Si, C interstitial next to Al at a substitutional site (C_i–Al_Si), charge 0, spin 1/2, about C2v symmetry, nucleus: Si with 4 Si at 2.36 to 2.37 Å, 4.95 Å from the atom with the most spin, mean of 4 alike by DD-PBE0 on HSE06 geometries (remark: the isotropic part lacks core polarization) -> ²⁹Si Fermi contact term -5.45 MHz, b(²⁹Si) (A∥ = a + 2b) -0.26 MHz
alpha-quartz SiO2 (P3_221), Si-site Nb (NbSi), charge -1, spin 1, about C2 symmetry, nucleus: Si with 4 O at 1.58 to 1.63 Å, 3.2 Å from the atom with the most spin, mean of 2 alike by DD-PBE0 on HSE06 geometries (remark: the isotropic part lacks core polarization) -> ²⁹Si Fermi contact term -8.54 MHz, b(²⁹Si) (A∥ = a + 2b) -0.73 MHz
beta-Si3N4, Si-site Al (AlSi), charge 0, spin 1/2, about Cs symmetry, nucleus: Si with 4 N at 1.72 to 1.77 Å, 1.77 Å from the atom with the most spin, mean of 2 alike by DFT-HSE06 (remark: the isotropic part lacks core polarization) -> ²⁹Si Fermi contact term 25.0 MHz, b(²⁹Si) (A∥ = a + 2b) 0.20 MHz
4H-SiC (P63mc), interstitial N next to interstitial N, 4H polytype, charge -1, spin 1/2, about C1 symmetry, nucleus: Si with 4 C at 1.90 to 1.99 Å and 1 N at 1.97 Å, 1.97 Å from the atom with the most spin by DFT-HSE06 (remark: this charge is never the stable one; the isotropic part lacks core polarization) -> ²⁹Si Fermi contact term 23.0 MHz, b(²⁹Si) (A∥ = a + 2b) -2.28 MHz